compound  space group  system  theory  remark  result
quartz (SiO2)  #154  magnesium replacing silicon adjacent to an oxygen monovacancy, total spin moment of 0 μB in the 0 charge state and 1 μB in the -1 charge state, with a metastable structure in the 0 charge state  DFT-r2SCAN  it has rearranged away from the named sites; the carrier changes its orbital on the way; one vibration describes it poorly; such barriers missed their lab check, and real ones can be far lower  Marcus capture barrier (electron capture at charge 0) 0.07 eV; classical capture barrier from the configuration-coordinate curves (hole capture at charge -1) 0.46 eV; Marcus capture barrier (hole capture at charge -1) 0.06 eV
tetragonal SrTiO3  -  molybdenum replacing titanium, net magnetization 1 μB (q = +1), 2 μB (q = 0)  DFT-r2SCAN  the carrier changes its orbital on the way; depends on the cell's size; may include a distortion of the host itself; from an extrapolated curve; such barriers missed their lab check, and real ones can be far lower  Marcus capture barrier (electron capture at charge +1) 0.07 eV; classical capture barrier from the configuration-coordinate curves (hole capture at charge 0) 0.89 eV; Marcus capture barrier (hole capture at charge 0) 0.97 eV